Simulation summary

1. cyclo[C(CHCH2)CCCHCH]_ad + O_ad → cyclo[C(CHCH)CCCHCH]_ad + OH_ad on the (10-15) surface of Ru: optB88-vdW//rev-vdW-DF2 (remark: the same calculation in rev-vdW-DF2 missed its lab check) barrier height from the separately adsorbed reactants 1.51 eV
2. cyclo[C(CHCH)CHCHCHCH]_ad + O_ad → cyclo[C(CHCH)CCHCHCH]_ad + OH_ad on the (211) surface of Ir: optB88-vdW//rev-vdW-DF2 (remark: the same calculation in rev-vdW-DF2 missed its lab check) barrier height from the separately adsorbed reactants 1.92 eV